Calculated properties

Formula & Space group & Case & Functional & Remark & Result \\
\hline
amorphous GaZnO_x (Ga/Zn = 5/1) & - & Ga atom (bonded to 4 O; 3.19 Å from the defect) at an O vacancy with one H 4.0 Å away (charge +1; as H on metal; the missing O was bonded to 3 Ga; the metals nearest to the vacant site are Ga at 1.7 Å, Ga at 2.1 Å, Ga at 2.4 Å, Ga at 3.0 Å and Ga at 3.4 Å) & DFT-r2SCAN & not checked against measurements; a learned potential made the glass; includes a lasting rearrangement of the glass; without the cell's charged background, about 0.2 eV higher per unit of positive charge; with the core hole its sign may differ & Ga 1s XPS binding energy shift (initial-state approximation) referenced to the mean of all Ga sites in the defect-free film 0.43 eV; initial-state Ga 1s core-level binding energy shift relative to the same atom in the defect-free structure 0.05 eV \\
aqueous reaction H3PO4 + Si(OH)3(OSc(OH)2(H2O)) → Sc(OH)2(OP(O)(OH)2)(H2O) + Si(OH)4 & - & 1 M in pure H2O, no dissociation, no explicit solvent waters & PBE0-D3(BJ)/SMD//B3LYP-D4 & checked against only a few measurements & reaction Gibbs energy Δ$_r$G at 25 °C -42.3 kJ/mol \\
amorphous Al2O3 between TiN(001) electrodes with 5.2 more O per nm² & - & O atom (bonded to 3 Al at 1.73 to 1.90 Å; 2.8 Å from the defect's centre; 3.5 Å into the amorphous Al2O3 from the electrode's outer plane) at interstitial O (1.7 Å into the amorphous Al2O3 from the electrode's outer plane) in a stack & r²SCAN ΔSCF & atoms' shifts narrowly missed their lab check; one small model of the interface; the stack has a lower, rebuilt form; includes a wider rearrangement of the stack; atoms move off their sites & O 1s CLS vs. the same atom with the defect absent 0.04 eV \\
gaseous Bi(SH)3 & - & name: tris(sulfanyl)bismuth & binary-encounter-Bethe (BEB) theory on G0W0 levels//ωB97X-D3(BJ) & not checked against measurements & σ$_{ion}$ (total, electron impact, 70 eV) 18.1 Å²; σ$_{ion}$ (total, electron impact, 100 eV) 16.6 Å²; σ$_{ion}$ (total, electron impact, 200 eV) 12.1 Å²; σ$_{ion}$ (total, electron impact, 500 eV) 6.64 Å²; σ$_{ion}$ (total, electron impact, 1000 eV) 3.91 Å² \\
amorphous InZnO_x (In/Zn = 1/2) & - & Zn atom (bonded to 4 O; 2.61 Å from the defect) at interstitial H (charge +1; as a hydroxyl; nearest metals Zn at 2.4 Å, Zn at 2.5 Å, Zn at 2.6 Å, In at 2.7 Å and Zn at 3.0 Å) & LAK on r²SCAN geometries & such values missed their lab check; a learned potential made the glass & QCC C_Q for Zn-67 23.8 MHz \\
cubic diamond (C) & - & substitutional palladium atom (Pd$_{C}$), net spin moment: 2 μB for charge 0, 3 μB for charge -1 & DD-r²SCAN & the spin is unsure; such values missed their lab check & photoluminescence linewidth at 0 K for recombination of a conduction-band electron with the defect in charge state 0 0.20 eV; emission linewidth at 0 K for hole capture by the -1 charge state 0.22 eV \\
reactant complex of the gas-phase ligand exchange Ir(EtCp)(CO)2 + AlH3 → IrH(CO)2 + AlH2(EtCp) & - & S = 0 & ωB97X-D3(BJ) & - & interatomic distance R(Ir-C) for the bond cleaved during the reaction 2.22 Å; Ir-C Mayer bond order (bond broken by the reaction) 1.83; interatomic distance R(Al-H) for the bond cleaved during the reaction 1.61 Å; Al-H Mayer bond order (bond broken by the reaction) 0.91; r(Ir–H) for the bond made in the reaction 3.34 Å; Mayer bond order of the new Ir–H bond made by the reaction 0.02 \\
gas-phase electron-impact dissociative ionization e + SbH$_2$(NiPr$_2$) → SbH$_2$⁺ + NiPr$_2$ + 2e & - & - & CCSD(T)//ωB97X-D3(BJ) & not checked against measurements & E$_{th}$ (thermochemical, 0 K) 10.59 eV \\
amorphous InGaZnO4 with 6.9 OH per nm² & - & Si atom (in a molecule with no bond to the surface; bonded to 3 H and N) of intact adsorbed SiH3(NiPr2), coverage 0.86 per nm² & HSE06 ΔSCF on r²SCAN+rVV10 geometries & its lab check passed, but had no case like this; one small patch, and a learned potential made the glass; the surface is metastable, as it has a lower form & E$_B$(Si 2p3/2) (adsorbate-free surface E$_{vac}$ = 0, calibrated to one experimental line) 105.77 eV \\
product complex of the gas-phase protolysis Pt(MeCp)(CH3)3 + CH3C(O)OH → Pt(CH3C(O)O)(CH3)3 + MeCpH & - & singlet; MeCpH: 1-methylcyclopentadiene & r²SCAN-D4//ωB97X-D3(BJ) & not checked against measurements & H$_{rel}$ (298 K, separated reactants as zero) -46.5 kJ/mol \\
Rh & Fm$\bar{3}$m, cubic & randomly distributed substitutional Ru on Rh sites, N$_{defects}$/N$_{sites}$ = 12.0/100 & DFT-PBEsol & - & root-mean-square displacement of atoms from their ideal lattice positions 0.02 Å; ε$_{max}$, largest principal strain against the volume-matched perfect crystal, in any cell, ±2 pp 0.1 % \\
N-incorporated SiO$_2$ on Si(001) & - & N dangling bond (backed by two Si) with added F (charge 0; 2.1 Å into the amorphous SiO2 from the interface; nearest its centre are F at 0.7 Å, N at 0.7 Å and Si at 2.1 Å) in a stack & PBEsol on HSE06 geometries & atoms' shifts narrowly missed their lab check; one small model of the interface & initial-state N 1s XPS shift produced by the defect at a single atomic site 0.7 Å from its center 2.04 eV; mean defect-induced chemical shift of the silicon 2p binding energy (initial state, 2 atoms at 2.1 Å from the defect centre) 0.18 eV; defect-induced O 1s XPS binding energy shift in the initial-state approximation for the one atom of the lower-valued of 2 types located 2.8 Å from the center of the defect 0.00 eV; mean initial-state O 1s core-level shift (CLS) in binding energy due to the defect for 2 atoms at 2.8 Å from its centre (higher in value of 2 inequivalent sets there) 0.17 eV; initial-state O 1s XPS shift produced by the defect at a single atomic site 2.9 Å from its center 0.14 eV; defect-induced O 1s XPS binding energy shift in the initial-state approximation for the one atom of the lower-valued of 2 types located 3.0 Å from the center of the defect -0.26 eV \\
Cu diffusion along the coincidence interface of Ru(0001) with β-Si3N4(0001) & - & 25:3 coincidence cell, rotation angle 30°, Si$_3$N$_4$ strained by 2.6% and 2.6% & DFT-r2SCAN & this method missed its lab check; an idealized interface & sum of migration energy along [2$\bar{1}$$\bar{1}$0] and any defect formation energy 3.30 eV; sum of migration energy along [01$\bar{1}$0] and any defect formation energy 3.30 eV; activation energy in the easiest direction minus the bulk value -1.45 eV; lowest grain-boundary diffusion activation energy relative to bulk, including the segregation energy -2.42 eV \\
bilayer of GaSe-type GaInS2 (S-In-Ga-S from the bottom) on SnS2 midway between AbC AbbA and AbC BccB stacking & - & site order bottom to top, uppercase = anion, coherently strained layers & rev-vdW-DF2 & not checked against measurements & energy relative to AbC AbbA stacking 17.00 meV per unit cell; spacing of the atomic planes bounding the van der Waals gap 3.103 Å; ΔV (top vacuum − bottom vacuum) 385.2 mV \\
bare (111) surface of cubic bixbyite Y$_2$O$_3$ & - & C atom (in CH3O; bonded to 3 H and O) of reacted MeOH (split into CH3O (on Y) and H (on O)), adsorbate coverage of 0.52 per nm² & r²SCAN on r²SCAN+rVV10 geometries & other products may be lower & Q$_{Bader}$ of C (ground state) 0.57 e; Bader atomic charge q(C) in the core-hole final state, hole charge counted -0.57 e; screening electrons gained by the adsorbate with the core hole (Bader count, which overstates charge transfer) 0.16 \\
zinc blende ZnO with Li on 4.17% of the cation sites and Y on 4.17% of the cation sites & - & stress-free, one quasi-random Zn44Li2Y2O48 cell & HSE06 on r²SCAN+rVV10 geometries & not checked against measurements & relative energy with respect to the wurtzite phase 36.2 meV per formula unit \\
amorphous mixed oxide of indium, gallium and zinc in the atomic proportions 1:4:1 & - & O atom (bonded to 1 In and 2 Ga at 1.91 to 2.12 Å), defect-free quenched configuration #8 & HSE06 on r²SCAN geometries & such values missed their lab check; a learned potential made the glass & C_Q (e²qQ/h) of ¹⁷O 3.76 MHz \\
wurtzite AlN & P6$_3$mc, hexagonal & molybdenum dopant on an aluminum site (Mo$_{Al}$), charge +1, spin 1, about C3v symmetry, nucleus: Mo with 4 N at 1.96 to 2.06 Å, part of the defect and with the most spin & DFT-HSE06 & transition-metal guests' couplings missed their lab check; the orbital term is left out, and may be large & ⁹⁵Mo hyperfine A-tensor eigenvalue with the smallest absolute value 55.9 MHz; principal value of A(⁹⁵Mo) second largest in magnitude 82.7 MHz; largest-magnitude principal value of the ⁹⁵Mo hyperfine tensor 82.7 MHz; core spin-polarisation contribution to A$_{iso}$(⁹⁵Mo) 16.3 MHz \\
hexagonal La$_2$O$_3$ & P$\bar{3}$m1, trigonal & manganese dopant on a lanthanum site (Mn$_{La}$), charge +2, spin 1, about C3v symmetry, nucleus: O with 1 Mn at 1.73 Å and 3 La at 2.46 Å, 1.73 Å from the atom with the most spin & r²SCAN on HSE06 geometries & - & quadrupolar coupling constant χ of oxygen-17 -5.96 MHz; ∫(ρ↑ − ρ↓) dV over the atom's Voronoi cell 0.081 electrons \\
gas-phase dissociative ionization e⁻ + Ta(NtBu)Cl → Ta(NtBu) + Cl⁺ + 2 e⁻ & - & - & CCSD(T)//ωB97X-D3(BJ) & not checked against measurements & E$_{th}$ (thermochemical, 0 K) 17.32 eV \\
4H-SiC & P6$_3$mc, hexagonal & silicon-on-carbon antisite defect adjacent to the fluorine interstitial (Si$_{C}$–F$_{i}$), 4H polytype, charge 0, spin 1/2, on the hexagonal site of C, about Cs symmetry, nucleus: Si with 1 F at 1.90 Å and 4 Si at 2.18 to 2.24 Å, part of the defect and with the most spin & PBEsol on HSE06 geometries & this charge is never the stable one; the isotropic part lacks core polarization & ²⁹Si isotropic hyperfine coupling constant -49.3 MHz; ²⁹Si anisotropic hyperfine parameter b (with A∥ = a + 2b) -29.4 MHz \\
shorted metal-ferroelectric-metal structure of Pca2_1 ZrO$_2$(001) with Ti-terminated TiN(111) as top and bottom electrodes & - & 8 cation planes thick, rock-salt TiN strained to fit the film, abrupt single-domain model, polarization counted from cubic fluorite, with 1/2 O removed for each outermost cation at its top interface & PBEsol on r²SCAN+rVV10 geometries & not checked against measurements & ΔE (P$_{up}$ state minus P$_{down}$ state) 0.03 J m-2 \\
HfSSe(S-Hf-Se)/GaSe in AbbA CaB stacking, HfSSe on top and its atoms listed from the bottom & - & site order bottom to top, uppercase = anion, coherently strained layers & DFT (LDA) & not checked against measurements & valence band edge referenced to the upper vacuum level -5.956 eV; energy of the conduction band bottom with the top-side vacuum level set to zero -5.319 eV \\
heavily Se-doped GaAlAs$_2$ (P-4m2) with 3.12% substitution on the As sublattice (6.8×10²⁰ cm⁻³) & - & ordered alloy, neutral dopants in a periodic supercell, undoped r2SCAN lattice parameters, without SOC & DFT-r2SCAN & not checked against measurements; the sampled k-points may miss some valleys & Fermi energy measured from the bottom of the conduction band in the dopant-free host with as many added electrons and a uniform neutralizing background 0.434 eV \\